Calculated properties

RPBE//r2SCAN+rVV10 run on bulk ZrF4 [C2/c], etch reaction ZrF4(s) + pyridine(g) → ZrF4(py)(g) (py = pyridine) (remark: only r2SCAN+rVV10 has a lab check's verdict) finished: net reaction energy per atom removed = -0.27 eV
r2SCAN+rVV10 run on 1L MoS2, adsorbed hydrogen at an areal density of 1.4 atoms/nm², 1.40 nm² surface cell (remark: from a provisional projection) finished: mean ICOHP of the intact S–Mo back bonds before modification, for surface S bonded to 1 H of the added atoms = -3.46 eV, average S-Mo back-bond ICOHP after surface modification (unbroken bonds, surface S with 1 added H) = -2.82 eV
ωB97M-V//ωB97X-D3(BJ) run on the gas-phase dissociative electron attachment e⁻ + HfF3(NMe2) → HfF2(NMe2)⁻ + F (remark: not checked against measurements) finished: 0 K thermochemical limit for the reaction = 6.17 eV
DFT (LDA) run on w-GaN with 6.25% Si and 2.08% compensating vacancies on the cation sublattice, fully relaxed, single Ga44Si3N48 SQS, single domain (remark: not checked against measurements) finished: elastic stiffness constant C11 = 357 GPa, elastic stiffness constant C12 = 133 GPa, elastic stiffness constant C13 = 97 GPa, elastic stiffness constant C33 = 397 GPa, elastic stiffness constant C44 = 95 GPa
DFT-r2SCAN run on amorphous In-Ga-Zn oxide (In:Ga:Zn = 1:1:4), H atom (neighbours Zn at 1.78 Å (which has 4 O), Zn at 1.79 Å (3 O); nearest O at 2.38 and 2.42 Å) with the most spin in its sphere at interstitial H (charge 0; as H on metal; nearest metals Zn at 1.8 Å, Zn at 1.8 Å, Ga at 3.1 Å, In at 3.1 Å and Zn at 3.2 Å) (remark: a learned potential made the glass; the structure isn't a minimum in HSE06; this form is never the stable one in HSE06) finished: s contribution to the local spin moment in the PAW sphere = 0.177 electrons
DFT-r2SCAN run on amorphous Ga-Zn oxide (Ga:Zn = 1:1), O atom (bonded to 2 Ga and 1 Zn; to 2 Ga and 2 Zn without the defect; 2.39 Å from the defect) at interstitial H (charge -1; as a hydroxyl; nearest metals Ga at 2.4 Å, Zn at 2.4 Å, Zn at 2.7 Å, Zn at 3.1 Å and Zn at 3.2 Å) (remark: such values missed their lab check; a learned potential made the glass; metals trap two of the electrons, and in HSE06 such forms are almost never as stable as charge +1; includes a lasting rearrangement of the glass) finished: nuclear quadrupole coupling constant C_Q of ¹⁷O = -3.97 MHz, quadrupolar asymmetry parameter ηQ = 0.85
ωB97M-V/C-PCM//B3LYP-D4 run on HF-assisted hydrolysis of the Si–F bond in Si(OSiH3)(OH)2–F (a cluster model of fluorinated SiO2) in aqueous solution, explicit solvation by 3 further H2O, 1 mol dm⁻³ etchant, by an associative mechanism (remark: this method missed its lab check; the change with temperature is unreliable) finished: common logarithm of the transition-state theory (TST) rate per bond per second in 1 molar etchant at 80 °C = -1.8
r2SCAN+rVV10 run on single Li atom on freestanding graphene containing a 21.8° tilt grain boundary composed of 5-7 rings, at its final position after adsorption finished: net Bader charge of Li = 0.91 e, minimum Li–C separation = 2.16 Å
B2GP-PLYP-D3(BJ)//ωB97X-D3(BJ) run on gaseous Nb(NEt2)2⁻, triplet, anion of: bis(diethylamido)niobium (remark: the singlet is spin-contaminated, so the true gap is probably about twice this; spin-contaminated) finished: ΔE(triplet → singlet) excluding zero-point energy = 0.01 eV
ωB97M(2)//PBE0-D3(BJ) run on gas-phase reaction SiH3(NMe2) + HF → SiH3F + HNMe2 (remark: not checked against measurements; the barrier from the reactants' complex may be much higher) finished: Δ‡H (one step, 298 K, from separated reactants) = 4.9 kJ mol⁻¹
transition-state theory on r2SCAN+rVV10 run on Si-rich a-SiN:H with 13 at.% H (Si52N56H16 model), reaction Si-Si + H2O → Si-OH + H-Si of one molecule with one Si-Si bond, at one 2.6 Å bond selected for low transition-state energy, attacked Si coordinated by 2 N and 2 Si, leaving Si by 1 N and 3 Si, its other bonds at 109°, 112° and 126° to the breaking bond (remark: not checked against measurements; the glass is a bond-switching model; no tunnelling or back reaction) finished: log₁₀(k0/s⁻¹) at 900 °C, with the zero-point term absorbed into the prefactor k0 = 12.0
r2SCAN-D4/SMD//B3LYP-D4 run on the aqueous cleavage of the Ge-H bond of Ge(GeH3)F2-H (a cluster model of germanium) by HF2⁻, 3 further explicit waters, etchant at 1 mol/L, associative path (remark: this method missed its lab check; ωB97M-V's barriers for Ge and SiGe are far above those from measured etch rates) finished: overall free-energy barrier ΔG‡ (25 °C, largest climb from the reactants or any earlier minimum) = 75.0 kJ mol⁻¹, common logarithm of the transition-state theory (TST) rate per bond per second in 1 molar etchant at 25 °C = -0.3
harmonic transition-state theory on RPBE//rev-vdW-DF2 run on surface reaction *HBr → *Br + *H on the Mo(110) surface already carrying 3.6 bromine atoms per nm², surface cell area 1.12 nm² (remark: any barrier to entering the layer is left out; the saddle is mainly another motion than the bond's breaking) finished: common logarithm of the reaction probability per surface collision from the gas phase at 300 °C, layer blocking not included = -3.7
DFT-PBEsol run on cubic Nb [No. 229], H on an interstitial site at the 90° (edge) 1/2⟨111⟩ dislocation, b = 1/2⟨111⟩, ξ ∥ ⟨112⟩, (110) glide plane, defect repeated periodically every 8.0 Å along the line finished: H nearest-neighbour distance at the dislocation core = 1.96 Å, Löwdin atomic charge of H at the dislocation core = -0.14 e, distance from the dislocation core center to the most stable site = 3.7 Å, excess Voronoi volume of its most stable site in the clean dislocation core = 5.6 %
ωB97M-V//PBE0-D3(BJ) run on the gas-phase reaction TaBr5 + SiH4 → TaHBr4 + SiH3Br (remark: not checked against measurements) finished: Δ‡H (one step, 298 K, from separated reactants) = 67.8 kJ mol⁻¹, activation Gibbs energy ΔG‡ at 298 K and 1 bar for a single step, with separated reactants as the zero of energy = 109 kJ mol⁻¹, activation Gibbs energy ΔG‡ at 500 K and 1 bar for a single step, with separated reactants as the zero of energy = 138 kJ mol⁻¹, activation Gibbs energy ΔG‡ at 700 K and 1 bar for a single step, with separated reactants as the zero of energy = 168 kJ mol⁻¹
r2SCAN+rVV10 run on bare (111) face of copper, Si2Cl6 adsorbed on a full inhibitor layer of butanethiol (bound by BuSH → C4H9S* + ½ H2; 6.1 per nm²), 1.48 nm² supercell (remark: not checked against measurements) finished: molecular adsorption energy (negative if bound) = -0.32 eV
harmonic transition-state theory on RPBE//rev-vdW-DF2 run on Al(CH3)F(a) → Al(CH3)(a) + F(a) on the Ru(0001) facet finished: 200 °C forward rate constant, log10(k/s⁻¹) = 3.5, 300 °C forward rate constant, log10(k/s⁻¹) = 5.2, 400 °C forward rate constant, log10(k/s⁻¹) = 6.4, lg(k_rev/s⁻¹) at 300 °C, site-normalised, unit coverages = 11.8
CCSD(T)//ωB97X-D3(BJ) run on the gas-phase dissociative ionization e⁻ + YMe2(OH) → YMe(OH)⁺ + CH3 + 2 e⁻ (remark: not checked against measurements) finished: 0 K thermochemical limit for the reaction = 8.51 eV
r2SCAN ΔSCF run on monoclinic O2Zr [No. 14], complex of a F atom occupying an O lattice site and a Cl atom occupying an O lattice site, charge +2, on the O site with 3 Zr at 2.05 to 2.16 Å, atom: F with 3 Zr at 2.16 to 2.43 Å, 4 O at 2.54 to 2.63 Å and 1 Cl at 2.71 Å, part of the defect (remark: such values missed their lab check, which had only other elements) finished: F 1s XPS chemical shift vs. F on the O site (q = +1) = -0.12 eV, F 1s initial-state CLS vs. F_O (q = +1) = -0.05 eV, final-state relaxation contribution to the F 1s BE shift (reference: F on the O sublattice at charge +1) = -0.07 eV
DFT-HSE06 run on monoclinic Ga2O3, vacancy on the Ga sublattice, charge 0, spin 1/2, on the Ga site with 4 O at a mean 1.84 Å, about C1 symmetry, nucleus: Ga with 5 O at 1.88 to 2.10 Å, 3.79 Å from the atom with the most spin (remark: this charge is never the stable one; the isotropic part lacks core polarization) finished: isotropic hf interaction constant a of ⁶⁹Ga = -7.44 MHz, Ga-69 dipolar hyperfine constant A_dip (A∥ = A_iso + 2A_dip) = 0.72 MHz
DFT-PBEsol run on rhombohedral GaInO4Zn [No. 160], Ti atom occupying a Zn lattice site, ordered model, q = +2 (remark: its small supercell probably lowers the symmetry) finished: smallest eigenvalue of the on-site force-constant matrix of Ti = 25.1 eV/Å², on-site IFC of Ti (intermediate axis) = 30.1 eV/Å², Ti self-force constant along the stiffest principal axis = 30.2 eV/Å²
r2SCAN ΔSCF on r2SCAN+rVV10 geometries run on α-cristobalite SiO2 (101) with silanol number αOH = 4.9 nm⁻² (single silanols), Ga atom (bonded to 3 C, and to O of the surface) of intact adsorbed GaEt3, surface concentration Γ = 0.61 nm⁻² (remark: its lab check passed, but had no case like this; its calibration, in a metal, may not carry over) finished: Ga 2p3/2 binding energy (referenced to the vacuum level of the adsorbate-free surface, calibrated to one measured line) = 1121.63 eV
DFT-r2SCAN run on N on O's site in amorphous In-Ga-Zn oxide (In:Ga:Zn = 4:1:1), charge 0, with N bonded to Ga at 1.92 Å, In at 2.12 Å, In at 2.13 Å (remark: a learned potential made the glass) finished: AIM charge q(N) of that atom = -1.13 e
ωB97M-V//ωB97X-D3(BJ) run on the gas-phase dissociation SiH2(NHMe2) → SiH(NHMe2) + H (remark: not checked against measurements) finished: bond cleavage energy at 0 K = 3.39 eV